Simulation summary

When an isolated pair of neutral Be and Na atoms (lowest electronic state found, classical scattering by the repulsive part of the potential, by centre-of-mass energy) is calculated with scalar-relativistic ωB97M-V (remark: not checked against measurements), the σ_MT(E = 100 eV) is 1.35 Å², the σ_MT(E = 300 eV) is 0.656 Å², the σ_MT(E = 1000 eV) is 0.222 Å² and the σ_MT(E = 3000 eV) is 0.0695 Å².
We ran r2SCAN on Zr replacing Al in wurtzite AlN (P63mc) (in its lowest form at each charge) (remark: not checked against measurements) and found that its Ω_rel at q = 0 is 9.7 Å3, its dE_f/dε for biaxial strain in the (001) plane, tension positive, q = 0 is -270 meV/%, its dE_f/dε for uniaxial stress ∥ [100] (ε > 0 in tension, q = 0, min. over orientations) is -118 meV/% and its strain derivative of the defect formation energy for uniaxial stress along [100] (tensile strain positive), charge state 0, maximum over defect orientations is -85 meV/%.
When the Si–C bond-breaking reaction between H2O and the organosilicate low-k model compound Si(CH3)3-CH3 in the aqueous phase (3 further explicit waters, in pure water, an alternative to the lowest path found, direct path with no adduct) is calculated with PBE0-D3(BJ)/SMD//B3LYP-D4 (remark: this method missed its lab check), the Gibbs free energy of activation ΔG‡ at 25 °C for the greatest climb from the reactants or any previously reached minimum is 233.3 kJ mol⁻¹.
When the reaction in which HF cleaves the Si–O bond of the borosilicate glass model fragment Si(OH)3-OB(OH)2 in an aqueous medium (3 further explicit waters, etchant at 1 mol/L, an alternative to the lowest path found, associative path) is calculated with DLPNO-CCSD(T)/CBS//B3LYP-D4 plus ωB97M-V/SMD solvation (remark: this method missed its lab check), the Gibbs free energy of activation ΔG‡ at 25 °C for the greatest climb from the reactants or any previously reached minimum is 77.6 kJ mol⁻¹.
When Cr-doped zinc-blende AlN (33.3% of cations replaced) (stress-free, one quasi-random Al32Cr16N48 cell) is calculated with r2SCAN (remark: not checked against measurements; an electronic state is unsure), the a-axis length is 4.411 Å.
We ran r2SCAN on tetragonal (P42/nmc) HfO2 with Ti on 12.5% of the cation sites (clamped to the polar phase's (111) plane at -2% biaxial strain, in its own lowest orientation, one quasi-random Hf28Ti4O64 cell) (remark: not checked against measurements; the tetragonal cell is distorted, and is tetragonal only on average) and found that its pseudocubic lattice parameter, shortest axis is 5.030 Å, its length of the middle pseudocubic axis is 5.034 Å and its length of the longest pseudocubic cell edge is 5.253 Å.
We ran r²SCAN-D4//ωB97X-D3(BJ) on the fragmentation of an isolated Ru(CO)2(NH3) molecule into Ru(CO)2⁻ and NH3 upon electron attachment (remark: not checked against measurements) and found that its thermochemical reaction threshold ΔE(0 K) is -0.04 eV.
When a Ga atom (bonded to 5 O; 3.57 Å from the defect) at an O vacancy (charge 0; the missing O was bonded to 3 Ga; nearest metals Ga at 1.6 Å, Ga at 1.7 Å, Ga at 2.4 Å, Ga at 2.8 Å and Ga at 3.2 Å) in amorphous In-Ga-Zn-O (In:Ga:Zn = 1:4:1) is calculated with r2SCAN (remark: not checked against measurements; a learned potential made the glass; with the core hole its sign may differ), the Ga 1s binding energy shift in the initial-state approximation, relative to the Ga mean in the pristine film is 0.10 eV and the Ga 1s BE shift (initial state only, same atom, defective minus pristine) is 0.02 eV.